Simulation summary

According to r2SCAN+rVV10, the neutral v_Se defect in Cs2Li2HfSe4 in C222 has a change in total supercell magnetisation on introducing a vacancy of 0.00 μ_B.

At the r2SCAN meta-GGA level, a neutral O vacancy in Co3O4 in Fd-3m shows a change in total supercell magnetisation on introducing a vacancy of 0.00 μ_B.

At the r2SCAN meta-GGA level, a neutral Se vacancy in Zn2SiSe4 in I-42m shows a change in total supercell magnetisation on introducing a vacancy of 0.00 μ_B.

At the r2SCAN+rVV10 level, the neutral v_Te defect in ordered Mg0.2Cd0.8Te in I-4m2 shows a change in total supercell magnetisation on introducing a vacancy of 0.00 μ_B.

At the r2SCAN+rVV10 level, a neutral As vacancy in osarsite (OsAsS) in P21/c shows a change in total supercell magnetisation on introducing a vacancy of 0.98 μ_B.

According to r2SCAN+rVV10, the neutral v_Te defect in Al2TeSe4 in I4/m (remark: unsure) has a change in total supercell magnetisation on introducing a vacancy of 0.00 μ_B.

At the r2SCAN meta-GGA level, the neutral v_Si defect in MgZnSi2Sb4 in I-4 shows a change in total supercell magnetisation on introducing a vacancy of 0.00 μ_B.

At the r2SCAN meta-GGA level, the neutral v_O defect in LaPd3O4 in Pm-3n shows a change in total supercell magnetisation on introducing a vacancy of 0.00 μ_B.